DFT results

1. Mo₂Ti₄Si₃C₃ (space group No. 15): r2SCAN real part of the relative permittivity at 633 nm 2.7, optical dielectric constant (imaginary part, 633 nm) 18
2. sodium platinum bromide (Na₂PtBr₅) (space group No. 63): r2SCAN+rVV10 real part of the relative permittivity at 633 nm 3.2, optical dielectric constant (imaginary part, 633 nm) 0.55
3. intermetallic TiPd₄Zn₂Sn (space group No. 123): r2SCAN real part of the relative permittivity at 633 nm -3.7, optical dielectric constant (imaginary part, 633 nm) 25
4. ZrHg3 (space group Pm-3m): r2SCAN real part of the relative permittivity at 633 nm 0.38, optical dielectric constant (imaginary part, 633 nm) 25
5. intermetallic MgNb₄Ir₅ (space group No. 123): r2SCAN real part of the relative permittivity at 633 nm 11, optical dielectric constant (imaginary part, 633 nm) 26
6. intermetallic LaMg₄Pd₂ (space group No. 65): r2SCAN real part of the relative permittivity at 633 nm -13, optical dielectric constant (imaginary part, 633 nm) 11
7. barium gallium silicide (Ba₂Ga₃Si) (space group No. 187): r2SCAN real part of the relative permittivity at 633 nm 6.5, optical dielectric constant (imaginary part, 633 nm) 8.3
8. intermetallic Ba₂Ir₂In (space group No. 15): r2SCAN real part of the relative permittivity at 633 nm 5.9, optical dielectric constant (imaginary part, 633 nm) 19
9. calcium gold arsenide (Ca₄Au₃As) (space group No. 139): r2SCAN real part of the relative permittivity at 633 nm -3.4, optical dielectric constant (imaginary part, 633 nm) 24
10. intermetallic ScIr₂Ga₂ (space group No. 127): r2SCAN real part of the relative permittivity at 633 nm -2.4, optical dielectric constant (imaginary part, 633 nm) 14
11. intermetallic ZrTa₂Pd₉ (space group No. 139): r2SCAN real part of the relative permittivity at 633 nm 17, optical dielectric constant (imaginary part, 633 nm) 23
12. calcium yttrium copper germanide (CaYCu₂Ge₂) (space group No. 164): r2SCAN real part of the relative permittivity at 633 nm -7.6, optical dielectric constant (imaginary part, 633 nm) 16